Computed values

rhombohedral NaBa3NbO6 (R-3c) was studied in r2SCAN meta-GGA, where its temperature coefficient of the valence band edge at room temperature (fixed lattice) equals 0.50 meV/K, its zero-point shift ΔE_VBM without lattice expansion equals 329 meV and its VB edge energy shift ΔEv at room temperature excluding lattice expansion equals 414 meV.
Within r2SCAN meta-GGA, tetragonal Mg3BN3 (magnesium boronitride) (P4/mmm) (remark: By 300 K the gap moves by over half of itself, which is too much for a theory of second order) is found to have a temperature coefficient of the valence band edge at room temperature (fixed lattice) of 0.30 meV/K, a zero-point shift ΔE_VBM without lattice expansion of 215 meV and a VB edge energy shift ΔEv at room temperature excluding lattice expansion of 261 meV.
Within r2SCAN meta-GGA, monoclinic Sr2ZnO3 (C2/c) is found to have a temperature coefficient of the valence band edge at room temperature (fixed lattice) of 0.37 meV/K, a zero-point shift ΔE_VBM without lattice expansion of 268 meV and a VB edge energy shift ΔEv at room temperature excluding lattice expansion of 323 meV.
Within r2SCAN meta-GGA, hexagonal YAgO2 (P63/mmc) is found to have a temperature derivative of the conduction band minimum energy at room temperature without thermal expansion of -0.60 meV/K, a zero-point renormalization of the conduction band minimum at fixed lattice parameters of -147 meV and a CB edge energy shift ΔEc at room temperature excluding lattice expansion of -280 meV.
cubic La3Cu3Sb4 (I-43d) was studied in r2SCAN meta-GGA, where its temperature coefficient of the valence band edge at room temperature (fixed lattice) equals 0.12 meV/K, its zero-point shift ΔE_VBM without lattice expansion equals 18 meV and its VB edge energy shift ΔEv at room temperature excluding lattice expansion equals 45 meV.
Zn2SeS (R3m) was studied in r2SCAN meta-GGA, where its temperature coefficient of the valence band edge at room temperature (fixed lattice) equals 0.20 meV/K, its zero-point shift ΔE_VBM without lattice expansion equals 44 meV and its VB edge energy shift ΔEv at room temperature excluding lattice expansion equals 85 meV.
Within r2SCAN meta-GGA, orthorhombic BaYCuTe3 (Cmcm) is found to have a temperature coefficient of the valence band edge at room temperature (fixed lattice) of 0.04 meV/K, a zero-point shift ΔE_VBM without lattice expansion of 20 meV and a VB edge energy shift ΔEv at room temperature excluding lattice expansion of 27 meV.
trigonal Mg3Nb6O11 (P-3m1) was studied in r2SCAN meta-GGA (remark: By 300 K the gap moves by over half of itself, which is too much for a theory of second order), where its temperature coefficient of the valence band edge at room temperature (fixed lattice) equals 0.16 meV/K, its zero-point shift ΔE_VBM without lattice expansion equals 110 meV and its VB edge energy shift ΔEv at room temperature excluding lattice expansion equals 136 meV.
Within r2SCAN meta-GGA, Al7BN8 (Cm) is found to have a temperature derivative of the conduction band minimum energy at room temperature without thermal expansion of -0.23 meV/K, a zero-point renormalization of the conduction band minimum at fixed lattice parameters of -205 meV and a CB edge energy shift ΔEc at room temperature excluding lattice expansion of -234 meV.
Within r2SCAN meta-GGA, monoclinic Ag3P11 (Cm) is found to have a temperature coefficient of the valence band edge at room temperature (fixed lattice) of 0.01 meV/K, a zero-point shift ΔE_VBM without lattice expansion of 4 meV and a VB edge energy shift ΔEv at room temperature excluding lattice expansion of 7 meV.
wurtzite magnesium telluride (P63mc) was studied in r2SCAN meta-GGA, where its temperature derivative of the conduction band minimum energy at room temperature without thermal expansion equals -0.43 meV/K, its zero-point renormalization of the conduction band minimum at fixed lattice parameters equals -44 meV and its CB edge energy shift ΔEc at room temperature excluding lattice expansion equals -147 meV.
rhombohedral MgZnTeSe (R3m) was studied in r2SCAN meta-GGA, where its temperature derivative of the conduction band minimum energy at room temperature without thermal expansion equals -0.28 meV/K, its zero-point renormalization of the conduction band minimum at fixed lattice parameters equals -34 meV and its CB edge energy shift ΔEc at room temperature excluding lattice expansion equals -101 meV.
Within r2SCAN meta-GGA, triclinic HfTiO4 (hafnium titanate) (P-1) is found to have a temperature coefficient of the valence band edge at room temperature (fixed lattice) of 0.32 meV/K, a zero-point shift ΔE_VBM without lattice expansion of 288 meV and a VB edge energy shift ΔEv at room temperature excluding lattice expansion of 338 meV.
Within r2SCAN meta-GGA, tetragonal BeSiP2 (I-42d) is found to have a temperature derivative of the conduction band minimum energy at room temperature without thermal expansion of -0.12 meV/K, a zero-point renormalization of the conduction band minimum at fixed lattice parameters of -47 meV and a CB edge energy shift ΔEc at room temperature excluding lattice expansion of -66 meV.
monoclinic Mg(BF4)2 (magnesium fluoroborate) (C2/m) was studied in r2SCAN meta-GGA, where its temperature derivative of the conduction band minimum energy at room temperature without thermal expansion equals -0.52 meV/K, its zero-point renormalization of the conduction band minimum at fixed lattice parameters equals -298 meV and its CB edge energy shift ΔEc at room temperature excluding lattice expansion equals -393 meV.
Within r2SCAN meta-GGA, GaAl3N4 (Cm) is found to have a temperature derivative of the conduction band minimum energy at room temperature without thermal expansion of -0.20 meV/K, a zero-point renormalization of the conduction band minimum at fixed lattice parameters of -149 meV and a CB edge energy shift ΔEc at room temperature excluding lattice expansion of -180 meV.